Calculated properties

MgZn3STe3 [Amm2, orthorhombic], ε_[100] = +1%, uniaxial
functional: BLYP
calculated band gap: 0.60 eV

MnGa4 [Im-3m, cubic], +4.5% shear deformation between [110] and [001]
functional: DFT-HSE06
remark: not the ground state
magnetization M: 0.20 μ_B/atom

Pb5SnS3Te3 [P3m1], +2.4% uniaxial strain along [0001], other dimensions held
functional: B3LYP
calculated band gap: 1.26 eV

C46H26Br6N8O12 [P-1], at 2 GPa
functional: SOGGA
remark: doubtful
orientationally averaged effective hole mass (harmonic average): 3.343 m0